DFT results

Ga2ZnCu3Si5AsP12 in P1 was studied in DD-r2SCANH with spin-orbit coupling, where its calculated energy band gap equals 1.18 eV.